DFT results

Formula	Symmetry	Case	Theory	Remark	Result
clean diamond(100) in the symmetric-dimer (2×1) structure	-	surface C atom (bonded to 3 C, and to O of the adsorbate; 0.1 Å above the adsorbate-free surface's top heavy atom) beside intact adsorbed acetylacetone (enol), coverage 0.99 per nm²	PBEsol ΔSCF on r2SCAN+rVV10 geometries	at best metastable, as a reacted form is lower	BE(C 1s) relative to E_vac of the surface prior to adsorption (single-line experimental calibration) 291.92 eV; C 1s CLS relative to the substrate component 0.86 eV
RuO4 adsorbed on hydroxylated monoclinic HfO2(001), with 7.6 bridging OH per nm²	-	coverage 0.95 per nm², intact	ωB97M-V//r2SCAN+rVV10	not checked against measurements	adsorbate binding energy Eb (more negative = stronger binding) -0.62 eV
Ni adatom on Mo(211)	-	-	r2SCAN+rVV10	this method missed its lab check on barriers; the program warned about an electronic state; the slab's magnetism may be an artefact	Ea (exchange mechanism, adatom with surface atom) 1.599 eV
reaction Rh(acac)3* → Rh(CH₃C(O)CHC(CH₂)O)(acac)2* + H* on Rh(211) precovered with 11.2 B per nm²	-	1.78 nm² cell, acac: acetylacetonate	harmonic transition-state theory on RPBE//rev-vdW-DF2	may be too fast, as any rise to the separated fragments isn't counted	log10 of the reactive uptake coefficient per gas-surface collision at T = 300 °C -22.9
wurtzite ZnO with Cd on 8.33% of the cation sites	-	(0001) film at -2% biaxial strain, one quasi-random Zn44Cd4O48 cell, uniform polarization reversal through the layered hexagonal structure	LDA	the same calculation in r2SCAN+rVV10 missed its lab check; real films switch at far lower fields	Ec (intrinsic, max. path slope, forward) 44.6 MV/cm; homogeneous-switching coercive field from the path's steepest slope, backward 43.2 MV/cm
cubic Y₂O₃	-	aluminum substitutional on yttrium paired with a hafnium substitutional on yttrium, charge 0, spin 1/2, on the Y site with 6 O at a mean 2.28 Å and the Y site with 6 O at a mean 2.28 Å, about C1 symmetry, nucleus: Y with 6 O at 2.24 to 2.38 Å, 3.79 Å from the atom with the most spin	HSE06	hardly checked against measurements for such a metal; the orbital term is left out, and may be large; the isotropic part lacks core polarization	A_iso(⁸⁹Y) -16.8 MHz; anisotropic ⁸⁹Y hyperfine parameter b (A∥ = a + 2b) -2.26 MHz
α-cristobalite SiO2(101) with 4.9 single silanols per nm²	-	band of the torsion of OH bonded to Mo (mixed with the bend of OH bonded to Mo; the higher in wavenumber of 2 such; one mode per cell) at the reacting site after the step O-MoCl3(OH)* + H2O → O-MoCl2(OH)2* + HCl (earlier: MoCl5 binds at O-H and loses Cl as HCl, then H2O replaces the grafted group's Cl with OH, releasing HCl), 1.6 nm² cell	rev-vdW-DF2	not checked against measurements; the product may have lower forms; less sure, as it couples to atoms that were held	surface-normal component of the infrared intensity per cell 63 km/mol
hexagonal Ti₅Si₃	P6₃/mcm, No. 193	F bound to the Ti vacancy, the lowest of the inequivalent Ti sites, F next to 5 Ti	PBEsol on rescaled r2SCAN geometries	not checked against measurements; includes the vacancy's move to another kind of site; a site further from the vacancy may bind it more	ZPE-uncorrected E_bind(F_i–vacancy) with attraction taken as positive -0.10 eV; zero-point-corrected vacancy binding energy E_bind of interstitial F (ZPE from r2SCAN, positive when binding is favorable) -0.10 eV